Simulation summary

compound & system & theory & remark & result \\
\hline
SiO$_2$ on Si(001) & Si dangling bond (backed by three Si, a model of the Pb1 centre) near the interface, 0.6 Å into the Si from interface 2, total charge 0, reaction: Si-H + H2S → Si-SH + H2 & RPBE + transition-state theory with a kT/h prefactor & one path at one site in one model; the reactants have a lower arrangement; not checked against measurements & log10 k$_f$ (k$_f$ in s⁻¹, ZPE-corrected) at 125 °C -1.2; log10 k$_f$ (k$_f$ in s⁻¹, ZPE-corrected) at 400 °C 4.8 \\
Si_2O≡Si dangling bond near the Si(001)/HfSiO$_4$ interface & 0.6 Å into the Si from interface 2, the lower (001) face of Si against HfSiO4, total charge 0, reaction: Si-H + H2O → Si-OH + H2 & r²SCAN + transition-state theory with a kT/h prefactor & one path at one site in one model; not checked against measurements & log10 k$_f$ (k$_f$ in s⁻¹, ZPE-corrected) at 125 °C -4.2; log10 k$_f$ (k$_f$ in s⁻¹, ZPE-corrected) at 400 °C 3.0; common logarithm of the zero-point-corrected back-reaction rate in s⁻¹ at 125 °C -4.1; common logarithm of the zero-point-corrected back-reaction rate in s⁻¹ at 400 °C 3.1 \\
an O vacancy near the interface of SiO2 on GaN(1-100) & 0.7 Å into the amorphous SiO2 from interface 1, total charge +2, reaction: H in the O vacancy + H on a nearby anion → the vacancy + H2 & r²SCAN + transition-state theory with a kT/h prefactor & one path at one site in one model; the H2 is bound to the site; not checked against measurements & log10 k$_f$ (k$_f$ in s⁻¹, ZPE-corrected) at 125 °C 7.2; log10 k$_f$ (k$_f$ in s⁻¹, ZPE-corrected) at 400 °C 9.7; common logarithm of the zero-point-corrected back-reaction rate in s⁻¹ at 125 °C 3.3; common logarithm of the zero-point-corrected back-reaction rate in s⁻¹ at 400 °C 7.5 \\
near-interface Ge dangling bond with two Si and one Ge back-bonds at SiO$_2$ on strain-relaxed Si$_{0.5}$Ge$_{0.5}$(001) & 0.5 Å into the Si0.5Ge0.5 from interface 2, total charge 0, reaction: Ge• + HCl → Ge-Cl + H & RPBE + transition-state theory with a kT/h prefactor & one path at one site in one model; a route with other bond changes is lower; the released atom ends up bonded, not free; not checked against measurements & log10 k$_f$ (k$_f$ in s⁻¹, ZPE-corrected) at 125 °C 10.0; log10 k$_f$ (k$_f$ in s⁻¹, ZPE-corrected) at 400 °C 11.4; common logarithm of the zero-point-corrected back-reaction rate in s⁻¹ at 125 °C 1.0; common logarithm of the zero-point-corrected back-reaction rate in s⁻¹ at 400 °C 6.1 \\
a regular Ge-O bond near the interface of GeO2 on Ge(001) & 1.4 Å into the amorphous GeO2 from interface 1, total charge 0, reaction: among the atoms of Ge-O + H2O, a step that breaks Ge-O and O-H and forms Ge-O and O-H & r²SCAN+rVV10 + transition-state theory with a kT/h prefactor & one path at one site in one model; a more direct path may be much lower; more than one step, with one saddle converged; not checked against measurements & log10 k$_f$ (k$_f$ in s⁻¹, ZPE-corrected) at 125 °C 6.3; log10 k$_f$ (k$_f$ in s⁻¹, ZPE-corrected) at 400 °C 9.2; common logarithm of the zero-point-corrected back-reaction rate in s⁻¹ at 125 °C 9.3; common logarithm of the zero-point-corrected back-reaction rate in s⁻¹ at 400 °C 11.0 \\
an O vacancy near the interface of Al2O3 on GaN(0001) & 2.7 Å into the amorphous Al2O3 from interface 1, the Ga face, (0001), of GaN against Al2O3, total charge +2, reaction: H in the O vacancy + H on a nearby anion → the vacancy + H2 & HISS + transition-state theory with a kT/h prefactor & one path at one site in one model; not checked against measurements & log10 k$_f$ (k$_f$ in s⁻¹, ZPE-corrected) at 125 °C 10.3; log10 k$_f$ (k$_f$ in s⁻¹, ZPE-corrected) at 400 °C 11.6; common logarithm of the zero-point-corrected back-reaction rate in s⁻¹ at 125 °C 2.8; common logarithm of the zero-point-corrected back-reaction rate in s⁻¹ at 400 °C 7.2 \\
regular O atom near the interface of SiO2 on 4H-SiC(1-100) & 2.0 Å into the amorphous SiO2 from interface 1, total charge +1, reaction: among the atoms of H in a bond of the channel, a step that breaks C-H and forms O-H & HISS + transition-state theory with a kT/h prefactor & one path at one site in one model; a more direct path may be much lower; not checked against measurements & log10 k$_f$ (k$_f$ in s⁻¹, ZPE-corrected) at 125 °C -8.8; log10 k$_f$ (k$_f$ in s⁻¹, ZPE-corrected) at 400 °C 0.3 \\
an O vacancy near the interface of Al2O3 on cation-terminated In0.5Ga0.5As(001) & 2.0 Å into the amorphous Al2O3 from interface 1, the upper cation-terminated (001) face of In0.5Ga0.5As against Al2O3, total charge +2, reaction: H in the O vacancy + H on a nearby anion → the vacancy + H2 & HSE06 + transition-state theory with a kT/h prefactor & one path at one site in one model; not checked against measurements & log10 k$_f$ (k$_f$ in s⁻¹, ZPE-corrected) at 125 °C -5.5; log10 k$_f$ (k$_f$ in s⁻¹, ZPE-corrected) at 400 °C 2.3; common logarithm of the zero-point-corrected back-reaction rate in s⁻¹ at 125 °C 0.0; common logarithm of the zero-point-corrected back-reaction rate in s⁻¹ at 400 °C 5.5 \\
missing O atom near the interface of amorphous Al$_2$O$_3$ with amorphous SiO$_2$ & 5.2 Å into the amorphous Al2O3 from interface 1, total charge 0, reaction: among the atoms of the O vacancy + H2, a step that breaks Al-O, Al-H, Al-H, Al-O, Al-H and Al-O and forms Al-O, Al-O, Al-O and Al-H & r²SCAN + transition-state theory with a kT/h prefactor & one path at one site in one model; a more direct path may be much lower; more than one step, with one saddle converged; not checked against measurements & log10 k$_f$ (k$_f$ in s⁻¹, ZPE-corrected) at 125 °C 1.7; log10 k$_f$ (k$_f$ in s⁻¹, ZPE-corrected) at 400 °C 6.5 \\
Ga dangling bond back-bonded to three N atoms near the interface of SiO$_2$ on the polar faces of Al$_{0.25}$Ga$_{0.75}$N & 0.6 Å into the Al0.25Ga0.75N from interface 1, the metal face, (0001), of Al0.25Ga0.75N against SiO2, total charge 0, reaction: among the atoms of Ga• + H2O, a step that breaks Ga-O and O-H and forms Al-O, Ga-H, Ga-O and Ga-O & r²SCAN+rVV10 + transition-state theory with a kT/h prefactor & one path at one site in one model; a more direct path may be much lower; may include a change elsewhere in the stack; the reactants have a lower arrangement; not checked against measurements & log10 k$_f$ (k$_f$ in s⁻¹, ZPE-corrected) at 125 °C -4.1; log10 k$_f$ (k$_f$ in s⁻¹, ZPE-corrected) at 400 °C 3.1 \\
a Ge dangling bond (backed by two Ge and one Si) near the interface of SiO2 on relaxed Si0.25Ge0.75(001) & 0.5 Å into the Si0.25Ge0.75 from interface 2, total charge 0, reaction: Ge• + HCl → Ge-Cl + H & r²SCAN+rVV10 + transition-state theory with a kT/h prefactor & one path at one site in one model; a route with other bond changes is lower; not checked against measurements & log10 k$_f$ (k$_f$ in s⁻¹, ZPE-corrected) at 125 °C -0.1; log10 k$_f$ (k$_f$ in s⁻¹, ZPE-corrected) at 400 °C 5.5 \\
Si dangling bond back-bonded to three C atoms near the Al$_2$O$_3$/4H-SiC(0001) interface & 0.9 Å into the 4H-SiC from interface 1, the Si face, (0001), of 4H-SiC against Al2O3, total charge 0, reaction: Si-H → bare Si + H on a nearby anion & HSE06 + transition-state theory with a kT/h prefactor & one path at one site in one model; this method missed its lab check & log10 k$_f$ (k$_f$ in s⁻¹, ZPE-corrected) at 125 °C -15.7; log10 k$_f$ (k$_f$ in s⁻¹, ZPE-corrected) at 400 °C -3.8 \\
an O vacancy near the interface of Al2O3 on Si(001) & 6.7 Å into the amorphous Al2O3 from interface 1, the upper (001) face of Si against Al2O3, total charge +1, reaction: H in the O vacancy → the vacancy + H on a nearby anion & HSE06 + transition-state theory with a kT/h prefactor & one path at one site in one model; not checked against measurements & log10 k$_f$ (k$_f$ in s⁻¹, ZPE-corrected) at 125 °C -15.2; log10 k$_f$ (k$_f$ in s⁻¹, ZPE-corrected) at 400 °C -3.5; common logarithm of the zero-point-corrected back-reaction rate in s⁻¹ at 125 °C 10.3; common logarithm of the zero-point-corrected back-reaction rate in s⁻¹ at 400 °C 11.6 \\
V_O near the a-HfO$_2$/a-SiO$_2$ interface, model 2 & 5.3 Å into the amorphous SiO2 from interface 1, total charge 0, reaction: Si-Si + H2 → Si-H + H-Si & r²SCAN + transition-state theory with a kT/h prefactor & one path at one site in one model; not checked against measurements & log10 k$_f$ (k$_f$ in s⁻¹, ZPE-corrected) at 125 °C -10.4; log10 k$_f$ (k$_f$ in s⁻¹, ZPE-corrected) at 400 °C -0.7; common logarithm of the zero-point-corrected back-reaction rate in s⁻¹ at 125 °C -23.3; common logarithm of the zero-point-corrected back-reaction rate in s⁻¹ at 400 °C -8.3 \\
an As dangling bond (backed by two Ga and one Al) near the interface of Al2O3 on As-terminated GaAs(001) & 1.0 Å into the GaAs from interface 2, the lower As-terminated (001) face of GaAs against Al2O3, total charge 0, reaction: As-H → bare As + H on a nearby anion & RPBE + transition-state theory with a kT/h prefactor & one path at one site in one model; not checked against measurements & log10 k$_f$ (k$_f$ in s⁻¹, ZPE-corrected) at 125 °C -6.9; log10 k$_f$ (k$_f$ in s⁻¹, ZPE-corrected) at 400 °C 1.5; common logarithm of the zero-point-corrected back-reaction rate in s⁻¹ at 125 °C 10.0; common logarithm of the zero-point-corrected back-reaction rate in s⁻¹ at 400 °C 11.4 \\